Simulation summary

## Co₆NbTa in P4/mmm, superlattice with 2/2 periodicity
DFT-r2SCAN results
calculated band gap: 0.00 eV

## rock-salt SrO in Fm-3m
DFT-r2SCAN results
Poisson's ratio (Hill average): 0.236
longitudinal speed of sound in a polycrystal: 5.903 km/s
transverse speed of sound in a polycrystal: 3.469 km/s
elastic Debye temperature: 442.9 K
expt.: Poisson's ratio 0.21 (cubic, 293 K, polycrystal average from single-crystal data), longitudinal speed of sound 5.761 km/s (240 K, Hill average of single-crystal elastic constants), transverse speed of sound 3.49 km/s (240 K, Hill average of single-crystal elastic constants), Debye temperature 438.5 K (rock salt, 296 K, from elastic constants, Hill average of single-crystal elastic constants, ultrasonic pulse)

## BaFeCoP2 in I-4m2
DFT-r2SCAN results
volume: 17.6 Å³/atom

## GaPd₂CaSr in P2, superlattice with 2/2 periodicity
r2SCAN+D3(BJ) results
density of states within about 0.4 eV of the Fermi level: 0.453 states/eV per atom